Computed values

Q: What does r2SCAN+rVV10 give for the (001) surface of La4Bi2O (I4/mmm) (ending in La over Bi)?
A: The electron work function is 2.19 eV.

Task: estimate the r2SCAN+rVV10 result for the (10-1) surface plane of InTe2Se (No. 11) (terminated by Te (out of TeSe), with Se (out of TeSe) and Te beneath).
Answer: electron work function 5.32 eV

Q: What does r²SCAN give for the (10-10) surface of Zr6RhBi2 (P-62m) (ending in Zr over Bi)?
A: The electron work function is 3.89 eV.

Task: estimate the r²SCAN result for the (10-11) surface plane of ZrTiInN (No. 164) (terminated by a half-occupied layer of N, with In beneath).
Answer: electron work function 3.89 eV

Q: What does r²SCAN give for the (100) surface plane of ordered Sn0.25Ge0.75 (No. 115) (terminated by a half-occupied layer of Ge, with SnGe beneath)?
A: The electron work function is 4.81 eV.

Q: What does r²SCAN give for the (111) surface plane of Nb6Ni16Si7 G phase (terminated by 3 Ni, with Ni2Si4 beneath)?
A: The electron work function is 4.58 eV.

Task: estimate the r²SCAN result for the (111) surface of LaV2Al20 (Fd-3m) (ending in La over 3 Al).
Answer: electron work function 3.45 eV

Q: What does r²SCAN give for the (001) surface plane of Mg7Sn (No. 139) (terminated by 2 Mg, with 2 Mg and 2 Mg beneath)?
A: The electron work function is 3.84 eV.

Q: What does r²SCAN give for the (10-10) surface plane of Mg15Si (No. 187) (Mg3Si-terminated, with 4 Mg beneath)?
A: The electron work function is 3.72 eV.

Task: estimate the r²SCAN result for the (001) surface of α-PdBi2 (C2/m) (ending in Bi over Bi and Pd).
Answer: electron work function 4.17 eV

Q: What does r²SCAN give for the (103) surface plane of HfVGe (No. 139) (terminated by a half-occupied layer of V, with Ge beneath)?
A: The electron work function is 4.21 eV.

Q: What does r²SCAN give for the (0001) surface plane of SrRuO3 (No. 167) (terminated by a half-occupied layer of Ru, with SrO3 beneath)?
A: The electron work function is 4.06 eV.
As measured, SrRuO3 (perovskite, Pnma) has a work function of 5.2 eV.

Task: estimate the r²SCAN result for the (001) surface plane of Ca2ScRh4As3 (No. 115) (terminated by a half-occupied layer of Rh, with ScAs beneath).
Answer: electron work function 3.56 eV

Q: What does r²SCAN give for the (10-11) surface plane of MnPd5 (No. 189) (terminated by a half-occupied layer of Mn, with Pd beneath)?
A: The electron work function is 4.54 eV.

Q: What does r²SCAN give for the (0001) surface plane of Ti3IrPtIn3 (No. 174) (terminated by a half-occupied layer of Ti, with IrPtIn3 beneath)?
A: The electron work function is 3.48 eV.

Task: estimate the r²SCAN result for the (10-11) surface plane of Mn2AlC (No. 194) (Al-terminated, with Mn and C beneath).
Answer: electron work function 4.44 eV

Task: estimate the r2SCAN+rVV10 result for the (0001) surface of Bi8Se9 (R-3m) (ending in Se over Bi, Se, Bi, Se and Bi).
Answer: electron work function 4.85 eV

Task: estimate the r²SCAN result for the (100) surface plane of fluorite-type AuGa2 (terminated by a half-occupied layer of Au, with 2 Ga beneath).
Answer: electron work function 4.62 eV

Q: What does r²SCAN give for the (10-11) surface plane of Zr2VMo3 (No. 166) (Zr-terminated, with Mo beneath)?
A: The electron work function is 3.37 eV.

Q: What does r²SCAN give for the (10-11) surface plane of Nb3VSe6 (No. 182) (Se-terminated, with Se, Nb, Se, Se, Nb, Se, Se, Nb, Se and V beneath)?
A: The electron work function is 5.00 eV.

Q: What does r²SCAN give for the (101) surface of ScPdGa (Pnma) (ending in Ga over Pd)?
A: The electron work function is 3.96 eV.

Q: What does r²SCAN give for the (110) surface of Heusler Ni2MnSn (Fm-3m) (ending in Ni2MnSn over Ni2MnSn)?
A: The electron work function is 4.49 eV.

Q: What does r²SCAN give for the (100) surface plane of HfRh (No. 221) (Hf-terminated, with Rh beneath)?
A: The electron work function is 4.33 eV.

Task: estimate the r²SCAN result for the (110) surface plane of Y5Ga3 (No. 12) (Y2Ga2-terminated, with Y beneath).
Answer: electron work function 3.33 eV